Computed values

SiHBr3* dissociation to SiHBr2* + Br* over Si-terminated TiSi(210) (lattice constants b < c < a)
functional: rev-vdW-DF2
remark: not checked against measurements
ΔE_rxn (species adsorbed separately): -0.68 eV

the reaction CH3NCH* → CH2NCH* + H* on Ni/Si-terminated NiSi(010) (axes b < a < c)
functional: optB88-vdW//rev-vdW-DF2
remark: not checked against measurements
ΔE_rxn (species adsorbed separately): 0.12 eV

GeO2 glass, reaction Ge-O + H2O → Ge-OH + H-O of one molecule with one Ge-O bond, at one 1.75 Å bond picked as typical, with the attacked Ge bonded to 4 O, and the leaving O to 2 Ge at an angle of 122° to the bond
functional: r2SCAN on r2SCAN+rVV10 geometries
remark: the same calculation in r2SCAN+rVV10 missed its lab check on reaction energies; a learned potential made the glass; the attacked bond doesn't fully break
reaction energy ΔE referenced to the isolated molecule and the bare glass, negative if favorable: 0.32 eV

SiHOC(CH3)(CHC(CH3)(O))* → SiH* + acac* on Mo(111), acac: acetylacetonate
functional: rev-vdW-DF2
remark: not checked against measurements
ΔE_rxn (species adsorbed separately): -0.53 eV

the reaction cyclo[C(CHCH)CCHCHCHCH]* + O* → cyclo[C(CCH)CCHCHCHCH]* + OH* on Ru(10-15)
functional: r2SCAN+rVV10//rev-vdW-DF2
remark: not checked against measurements
ΔE_rxn (species adsorbed separately): 0.00 eV

elementary step SiF2CH3* + * → SiFCH3* + F* on tetragonal WSi2(112) with Si termination
functional: optB88-vdW//rev-vdW-DF2
remark: not checked against measurements
ΔE_rxn (species adsorbed separately): -0.11 eV

the reaction AlH(CH3)2* + TiCl4* → AlH(CH3)2Cl* + TiCl3* on Al-terminated Al3Ti(110)
functional: RPBE//rev-vdW-DF2
remark: this method puts whole depositions too far uphill
ΔE_rxn (species adsorbed separately): 0.30 eV

amorphous TiO2 with 4.1 OH per nm², reaction [C4H10O3P]* + Ru(tmm)(CO)3 → [C4H10O3P]Ru(tmm)(CO)2* + CO (Ru(tmm)(CO)3 = tricarbonyl(trimethylenemethane)ruthenium) at a full inhibitor layer of butylphosphonic acid (bound by BuPO3H2 + OH* → PC4H10O3* + H2O; 3.4 per nm²), less one molecule per cell,, 1.46 nm² cell
functional: optB88-vdW//r2SCAN+rVV10
remark: not checked against measurements; one patch of a glass that a learned potential made; the reference layer relaxed to a lower form
reaction energy to the fully separated products, referenced to the separated reactants: 0.77 eV

bare C54-phase TiSi2(001), reaction Mo(C6H6)2 → C12H11Mo* + H* (by C-H scission), 1.57 nm² cell
functional: rev-vdW-DF2//r2SCAN+rVV10
remark: not checked against measurements; a structure isn't fully relaxed; the slab has a lower form
reaction energy with the products still adsorbed, referenced to the separated reactants: -2.69 eV

methylated a-SiO2 slab modeling SiOCH, bearing 2.8 Si-CH3 groups and 1.4 OH groups per nm², reaction C-H* + RuO4 → C-(RuO4·H)* at a full inhibitor layer of butyltrihydroxysilane (bound by Si(nBu)(OH)3 → SiC4H11O3* + H*; 2.8 per nm²), 1.45 nm² cell
functional: rev-vdW-DF2//r2SCAN+rVV10
remark: not checked against measurements; one patch of a glass that a learned potential made; the slab may have a lower form
reaction energy with the products still adsorbed, referenced to the separated reactants: -0.63 eV

formation of Co(CO)3* and NO* from Co(CO)3(NO)* on the Si-terminated (111) face of CoSi2 precoated with silicon at 16.1 at./nm², 1.12 nm² cell
functional: optB88-vdW//rev-vdW-DF2
remark: this method puts whole depositions too far uphill
ΔE_rxn (species adsorbed separately): 0.47 eV

W(110) (clean surface), reaction MoOCl4 → MoOCl3* + Cl* at a full inhibitor layer of bis(dimethylamino)dimethylsilane (bound by SiMe2(NMe2)2 → SiC4H12N* + C2H6N*; 1.3 per nm²), less one molecule per cell,, 1.48 nm² cell
functional: rev-vdW-DF2//r2SCAN+rVV10
remark: not checked against measurements
reaction energy with the products still adsorbed, referenced to the separated reactants: -6.55 eV

reaction cyclo[CCCHCHCH]* → CHCHCHCC* on Mo/N-terminated β-Mo2N(001)
functional: rev-vdW-DF2
remark: not checked against measurements
ΔE_rxn (species adsorbed separately): 0.00 eV

clean (100) surface of TiN, reaction SiH3(nBu) → SiH2(nBu)* + H* (SiH3(nBu) = butylsilane), 1.16 nm² cell
functional: RPBE//r2SCAN+rVV10
remark: not checked against measurements
reaction energy with the products still adsorbed, referenced to the separated reactants: 0.87 eV

bond scission of adsorbed POF3 that gives PF2O* and F* on rhodium (211)
functional: optB88-vdW//rev-vdW-DF2
remark: not checked against measurements
ΔE_rxn (species adsorbed separately): -1.02 eV

reaction Ti(CH3)CpCl2* → TiCpCl2* + CH3* on Al-terminated γ-TiAl(110)
functional: r2SCAN+rVV10//rev-vdW-DF2
remark: this method puts whole depositions too far uphill; the energy of spin polarization is rev-vdW-DF2's; the slab's lower magnetic state isn't used
ΔE_rxn (species adsorbed separately): -0.53 eV

reaction Al(C2H5)2(hfac)* → Al(C2H5)(hfac)* + C2H5* on Al-terminated θ-CuAl2(001), hfac: hexafluoroacetylacetonate
functional: optB88-vdW//rev-vdW-DF2
remark: this method puts whole depositions too far uphill
ΔE_rxn (species adsorbed separately): -0.30 eV

the reaction CNH2* → CNH* + H* on Si-terminated MnP-type RhSi(011) (axes b < a < c)
functional: rev-vdW-DF2
remark: not checked against measurements
ΔE_rxn (species adsorbed separately): -0.05 eV

surface reaction Al(CH3)2ClI_ads → Al(CH3)ClI_ads + CH3_ads at the Al/Sc-terminated (111) surface of Al3Sc
functional: optB88-vdW//rev-vdW-DF2
remark: this method puts whole depositions too far uphill
ΔE_rxn (species adsorbed separately): -0.30 eV

a-SiN:H with 20 at.% H (Si44N62H26 model), reaction Si-H + H2 → Si-H + H2 of one molecule with one Si-H bond, mean over 3 typical bonds
functional: r2SCAN on r2SCAN+rVV10 geometries
remark: the same calculation in r2SCAN+rVV10 missed its lab check on reaction energies; the glass is a bond-switching model; an exchange, so it measures only a rearrangement of the glass
reaction energy (relative to the gas-phase molecule and pristine glass, by-product in the gas phase, negative if exothermic): 0.00 eV

stepped 4H-SiC(000-1) surface with bilayer steps, H-terminated except at the reaction site, reaction Br* + H* → HBr(g) (recombinative desorption) at an atom of a step's edge and the lower terrace's nearest (Si-Br and C-H), 2.62 nm² cell
functional: rev-vdW-DF2//r2SCAN+rVV10
remark: not checked against measurements; other bonds change too
net reaction energy to the desorbed, separated products: 4.43 eV
energy of reaction to the adsorbed products (desorption not included): 3.72 eV
product desorption energy: 0.71 eV

decomposition of *CCCCC to *CCCC and *C over IrSi(011) with Si termination (axis convention b < a < c)
functional: rev-vdW-DF2
remark: not checked against measurements
ΔE_rxn (species adsorbed separately): 0.92 eV

hydroxylated monoclinic ZrO2(-111) facet bearing 4.5 bridging OH groups per square nanometer, reaction O-H* + Mo(NtBu)2(NMe2)2 → O-Mo(NtBu)(NHtBu)(NMe2)2* (Mo(NtBu)2(NMe2)2 = bis(tert-butylimido)bis(dimethylamido)molybdenum), 1.33 nm² cell
functional: HSE06-D3(BJ)//r2SCAN+rVV10
remark: not checked against measurements; the product is barely a minimum
reaction energy with the products still adsorbed, referenced to the separated reactants: -2.04 eV

the reaction SiCl3* → SiCl2* + Cl* on Si-terminated hexagonal MoSi2(10-11)
functional: RPBE//rev-vdW-DF2
remark: not checked against measurements
ΔE_rxn (species adsorbed separately): -0.55 eV